First-principles data

DFT-HSE06 run on SnFBr (P2_1/m), two-dimensional (2D) nanosheet, 3L finished: conduction band minimum below the vacuum level = 1.90 eV
DFT-PBEsol run on AlInO3 (R3c), (11-20)-oriented surface, 5.1 Å thick film finished: conduction band minimum below the vacuum level = 4.80 eV
r²SCAN+D3(BJ)-ATM run on SrMg2O3 (Immm), (100) surface, 8.3 Å film finished: conduction band minimum below the vacuum level = 1.88 eV
SOGGA run on ordered In0.4Ga0.6Sb (I-4m2), (100)-oriented surface, 8.9 Å thick film finished: conduction band minimum below the vacuum level = 3.97 eV
TASK run on Mo4TeSe2S5, two-dimensional (2D) nanosheet (remark: doubtful) finished: conduction band minimum below the vacuum level = 3.67 eV
DFT-HSE06 run on MgCa2O3 (Immm), (001)-oriented surface, 9.8 Å thick film finished: conduction band minimum below the vacuum level = 1.00 eV
DFT-PBEsol run on CsRbY2Se4 (P-6m2), (11-20) surface, 6.3 Å film finished: conduction band minimum below the vacuum level = 2.48 eV
DFT-r2SCAN run on CsBH4 (F-43m), (110)-oriented surface, 12.8 Å thick film finished: conduction band minimum below the vacuum level = 0.69 eV
DFT-r2SCAN run on RbAlO2 (I-42d), (110) surface, 4.0 Å film finished: conduction band minimum below the vacuum level = 1.59 eV
DFT-r2SCAN run on Cu2MgSiS2Se2 (Fmm2), (110)-oriented surface, 8.3 Å thick film finished: conduction band minimum below the vacuum level = 4.30 eV
DFT-PBEsol run on Zn5SeTe4 (Cm), (010) surface, 6.4 Å film finished: conduction band minimum below the vacuum level = 3.79 eV
TM run on RhMgRbCl6 (P312), (11-20)-oriented surface, 12.5 Å thick film finished: conduction band minimum below the vacuum level = 5.45 eV
DFT-PBEsol run on Zn4HgS3Se2 (Imm2), (010)-oriented surface, 7.9 Å thick film finished: conduction band minimum below the vacuum level = 4.17 eV
BEEF-vdW run on TcKO3 (P2_1/m), (001)-oriented surface, 19.6 Å thick film finished: conduction band minimum below the vacuum level = 2.99 eV
DFT-PBEsol run on SrN6 (Fddd), (010)-oriented surface, 14.4 Å thick film finished: conduction band minimum below the vacuum level = 2.30 eV
DFT-r2SCAN run on GaFeCsF6 (P312), (11-20)-oriented surface, 10.8 Å thick film finished: conduction band minimum below the vacuum level = 3.15 eV
DFT-PBEsol run on NbRhO4 (P2/c), (001)-oriented surface, 5.1 Å thick film (remark: doubtful: this method may have relaxed the cell to another structure than the given one) finished: conduction band minimum below the vacuum level = 5.11 eV
rev-vdW-DF2 run on TlBr (Cmcm), two-dimensional (2D) nanosheet, 1 monolayer finished: conduction band minimum below the vacuum level = 2.51 eV
DFT-HSE06 run on ordered PtS0.5Te1.5, two-dimensional (2D) nanosheet finished: conduction band minimum below the vacuum level = 4.16 eV
DFT-HSE06 run on ZrSe2Cl2, F replacing Cl (F_Cl) in a sheet, F doping level: 25% (remark: doubtful) finished: conduction band minimum below the vacuum level = 3.96 eV
r²SCAN+rVV10 run on Sc6TaO12 (R-3), (11-20) surface, 9.2 Å film finished: conduction band minimum below the vacuum level = 1.76 eV
DFT-PBEsol run on KRhSe2 (R-3m), (11-20) surface, 7.7 Å film finished: conduction band minimum below the vacuum level = 3.45 eV
DFT-HSE06 run on Cs2NH5 (Cm), (010)-oriented surface, 6.6 Å thick film finished: conduction band minimum below the vacuum level = 0.67 eV
DFT-HSE06 run on Mg2HgZnS4 (P3m1), (11-20) surface, 6.0 Å film finished: conduction band minimum below the vacuum level = 3.38 eV
DFT-r2SCAN run on AuLiC2 (P-6m2), (11-20)-oriented surface, 9.4 Å thick film finished: conduction band minimum below the vacuum level = 4.56 eV
rev-vdW-DF2 run on TiSn2S6 (R-3), sheet, 2 layers (remark: doubtful: the cells may differ in a second way, such as a distortion that only some of them made, so their differences needn't come from the stated change) finished: conduction band minimum below the vacuum level = 6.41 eV
HISS+SOC run on Cd3S2Te (Fdd2), (010)-oriented surface, 6.4 Å thick film finished: conduction band minimum below the vacuum level = 3.59 eV
DFT-r2SCAN run on YAgSe2 (P-421m), (001) surface, 4.3 Å film finished: conduction band minimum below the vacuum level = 3.42 eV
LAK run on ordered InP0.5As0.5 (Pmc2_1), (010)-oriented surface, 21.9 Å thick film finished: conduction band minimum below the vacuum level = 4.05 eV
DFT-r2SCAN run on CaPS3, two-dimensional (2D) nanosheet finished: conduction band minimum below the vacuum level = 4.09 eV
HISS run on NbBiBa2O6 (C2/m), (010)-oriented surface, 12.0 Å thick film finished: conduction band minimum below the vacuum level = 2.19 eV
DFT-HSE06 run on SnPbSe2 (P4/nmm), (100)-oriented surface, 8.7 Å thick film finished: conduction band minimum below the vacuum level = 3.50 eV